At the rev-vdW-DF2 level, CH2C adsorbed on Ir(111) precovered with 3.9 N per nm² (1.03 nm² cell) (remark: this method missed its lab check on clean surfaces) shows a formation energy w.r.t. CH4(g) + H2(g) of 1.77 eV and a change in adsorbate binding energy from the clean surface (positive = weakened, negative = strengthened) of 0.42 eV.